Calculated properties

hexagonal As1 C2 Se1 Ti4 (P-6m2) by DFT (PBEsol) -> bulk modulus B_0 181 GPa
tetragonal O4 V1 Y1 (I41/amd) by DFT (PBEsol) -> bulk modulus B_0 138 GPa; vs experiment: bulk modulus 138 GPa
tetragonal Al1 As2 Ga2 P1 (I-4m2) by PET-OMat-S (machine-learned potential) -> bulk modulus B_0 66 GPa
monoclinic Cl2 Hg1 O2 Pb1 Sn1 (Cm) by DFT-LDA -> bulk modulus B_0 52 GPa
tetragonal Al1 In2 Zr1 (I4/mmm) by PET-OMat-S (machine-learned potential) -> bulk modulus B_0 84 GPa
tetragonal Au1 Co1 Sr4 (P4/mmm) by HSE06 hybrid DFT -> bulk modulus B_0 20 GPa
rhombohedral Hg1 S4 Te1 Zn4 (R3m) by DFT (PBEsol) -> bulk modulus B_0 66 GPa
tetragonal Ba1 Ni2 Sc1 Si2 (P4mm) by r2SCAN meta-GGA -> bulk modulus B_0 48 GPa
monoclinic Cs1 I4 K2 Na1 (P2/m) by HISS -> bulk modulus B_0 12 GPa
orthorhombic Co2 Mo1 Ta1 W2 (Fmm2) by DFT (PBEsol) -> bulk modulus B_0 292 GPa
trigonal As1 H1 K1 Na1 (P3m1) by MACE-MPA-0 (machine-learned potential) -> bulk modulus B_0 19 GPa
tetragonal Ba2 Li1 N1 S1 (P4/mmm) by PET-OMat-S (machine-learned potential) -> bulk modulus B_0 44 GPa
GaBP2 (P-4m2) by DFT-LDA -> bulk modulus B_0 122 GPa
triclinic Ag4 Hg2 Se3 Si2 Te5 (P1) by MACE-MPA-0 (machine-learned potential) -> bulk modulus B_0 36 GPa
hexagonal Al2 P1 Ti6 (P-62m) by PET-OMat-S (machine-learned potential) -> bulk modulus B_0 120 GPa
hexagonal Au1 In1 Ti1 (P63/mmc) by HSE06 hybrid DFT -> bulk modulus B_0 127 GPa